A (11-1)-oriented surface of Ge4 Se6 Si1 in Cc was studied in r2SCAN+rVV10, where its surface formation energy equals 0.29 J/m2.

The (311) surface of ZnMn2Te4 in Fd-3m was studied in r2SCAN, where its surface formation energy equals 0.38 J/m2.